Calculated properties

GGA-PBEsol gives Mg2LaInSi [I4mm] (remark: without LO-TO splitting) a highest Γ-point phonon frequency of 307 cm^-1.